- an extra Ir atom in amorphous ZrO2, charge +1, Fermi level at mid-gap, mean over cells' lowest sites: DD-PBE0 on r2SCAN geometries (remark: not checked against measurements; a learned potential made the glass) solution energy (against a free Ir atom) -4.33 eV
- diamond cubic Si in #227, interstitial Li atom next to a substitutional Au impurity (Li(i)–Au(Si)), μ_tot(q = -1) = 1 μB, μ_tot(q = -2) = 0 μB: HISS mass-weighted displacement ΔQ between the charge states (-1/-2) 1.73 amu^½ Å, largest displacement of an atom between the charge states (-1/-2) 0.08 Å
- the reaction (CH3)3CNH2* → CH3C(CH2)(CH3)NH2* + H* on Mo(110) precovered with 1.7 PhEt per nm², 1.75 nm² cell, PhEt: ethylbenzene: RPBE//rev-vdW-DF2 (remark: the layer rearranges into a higher form than its reference, and a lower one may exist; the search may have missed a lower arrangement of the layer) activation barrier from the adsorbed reactant 1.38 eV
- a-InGaZnO (In:Ga:Zn = 5:1:6), O atom (bonded to 2 In and 2 Zn; 3.02 Å from the defect) at interstitial H (charge -1; as H on metal; nearest metals Zn at 1.7 Å, In at 1.9 Å, Zn at 2.2 Å, Zn at 3.3 Å and Zn at 3.3 Å): r²SCAN (remark: such values missed their lab check; a learned potential made the glass; usually not the lowest form at this charge) quadrupole coupling C_Q of ¹⁷O -1.68 MHz, field-gradient asymmetry η 0.17
- unsupported w-GaN(0001) film (P6_3mc, 6 cation layers), 4 H⁺ on the negative surface balanced by as many OH⁻ on the positive surface, adsorbed in a 35 Å² (2×2) cell: r2SCAN+rVV10 (remark: not checked against measurements; the relaxation didn't fully converge; unsure, as the film's gap is nearly or fully closed in r2SCAN+rVV10; sensitive to the arrangement of H) vacuum level at the polarization's positive face minus that at its negative face 2.38 eV
- gold at the coincidence-lattice interface between the (110) face of Mo and the (001) face of TiN, most favourable interstitial site, a single solute atom per 0.84 nm², 12:10 in-plane cell ratio, misoriented by 26.2°, TiN strained -1.9%/-4.1%: r²SCAN (remark: not checked against measurements; an idealized interface, with no sites tried inside the TiN) segregation energy from a substitutional site in bulk Mo (negative if bound) -0.65 eV
- rhombohedral ZnInGaO4 in #160, Re at the In position (Re(In)), ordered approximant, q = +1 defect with 3 unpaired e⁻: PBEsol (partly with r2SCAN force constants) + T-matrix (remark: not checked against measurements; the defect's scattering is probably a little low; a charged defect's resonance can depend on the cell's size; leaves out scattering by the defect's spin or reorientation; the real, disordered material conducts heat much less well) lowest resonant phonon-scattering frequency (sharp or broad, from the scattering phase shifts) 2.4 THz
- gaseous PdCl2(cod), name: dichloro(1,5-cyclooctadiene)palladium: binary-encounter-Bethe (BEB) theory on G0W0 levels//ωB97X-D3(BJ) (remark: not checked against measurements) total electron-impact ionization cross section at 70 eV 34.1 Å², total electron-impact ionization cross section at 100 eV 33.1 Å², total electron-impact ionization cross section at 200 eV 26.2 Å², total electron-impact ionization cross section at 500 eV 15.3 Å², total electron-impact ionization cross section at 1000 eV 9.29 Å²